Within r2SCAN, ZnCdInPN4 in Pc is found to have a ΔHf of -0.3 eV atom⁻¹.
Within r2SCAN, rhombohedral TaZrCN in R3m, rhombohedral is found to have a ΔHf of -1.3 eV atom⁻¹.